Computed values

At the r2SCAN+rVV10 level, LaInSe [P4/nmm] shows a magnetic moment of 0.00 μB per atom.
According to DFT (r2SCAN), pyrochlore Gd2Sn2O7 has a magnetic moment of 0.00 μB per atom.
At the DFT (r2SCAN) level, chalcopyrite AgAlSe2 shows a magnetic moment of 0.00 μB per atom.
According to hybrid DFT (HSE06), SrCeGd11Cu3O24 [P1, triclinic] (remark: the magnetic order is undecided) has a magnetic moment of 0.17 μB per atom.
According to hybrid DFT (HSE06), TaMoO4 [P-421m, tetragonal] has a magnetic moment of 0.00 μB per atom.
At the r2SCAN+rVV10 level, Cd2PCl [Pna21] shows a magnetic moment of 0.00 μB per atom.
According to r2SCAN+rVV10, Mg3In2Cl8 [P-3m1, trigonal] has a magnetic moment of 0.00 μB per atom.
At the DFT (r2SCAN) level, Cd3Ga2Ge3O12 [Ia-3d, cubic] shows a magnetic moment of 0.00 μB per atom.
According to r2SCAN+rVV10, RhBi2 [P31m, trigonal] has a magnetic moment of 0.00 μB per atom.
At the DFT (r2SCAN) level, Sc6ReN8 [Fm-3m] shows a magnetic moment of 0.00 μB per atom.
At the r2SCAN+rVV10 level, Cs4AuI3 [Im-3m, cubic] shows a magnetic moment of 0.00 μB per atom.
According to DFT (r2SCAN), WC-type WN has a magnetic moment of 0.00 μB per atom.
According to r2SCAN+U+rVV10, (VO)2(SO4)2·H2O [P-1, triclinic] has a magnetic moment of 0.12 μB per atom.
According to DFT (r2SCAN), V3OsBe8 [P3m1] has a magnetic moment of 0.00 μB per atom.
At the r2SCAN+rVV10 level, Th4AgHg [I422, tetragonal] shows a magnetic moment of 0.00 μB per atom.
According to DFT (r2SCAN), BaLa2Sc2Si2S [P4/mmm, tetragonal] has a magnetic moment of 0.23 μB per atom.
At the r2SCAN+rVV10 level, TaNbMoBAs [Cmcm] shows a magnetic moment of 0.00 μB per atom.
At the DFT (r2SCAN) level, CaPb2MgO6 [R3] shows a magnetic moment of 0.00 μB per atom.
At the DFT (r2SCAN) level, Mg2Ni12P7 [P-6, hexagonal] shows a magnetic moment of 0.00 μB per atom.
According to hybrid DFT (HSE06), CaCu7Mn4AlGe3Se16 [P1, triclinic] has a magnetic moment of 0.00 μB per atom.
At the r2SCAN+rVV10 level, BeGaAlSbAsTe [P3m1, trigonal] shows a magnetic moment of 0.00 μB per atom.
At the r2SCAN+rVV10 level, KSr5Cr8P8 [Amm2, orthorhombic] shows a magnetic moment of 0.00 μB per atom.
According to DFT (r2SCAN), Zr2RuSb2 [R3m] has a magnetic moment of 0.00 μB per atom.
According to r2SCANh, ErB3C3 [P-62m, hexagonal] (remark: 4f moments left out) has a magnetic moment of 0.00 μB per atom.